{"compound": "Ag2MgGeTe4", "space_group": "I-4", "method": "r²SCAN+rVV10", "volumetric mass density [g/cm^3]": 5.44, "decomposition energy (negative if stable) [meV/atom]": 26, "cohesive energy (E_coh) [eV/atom]": 3.07}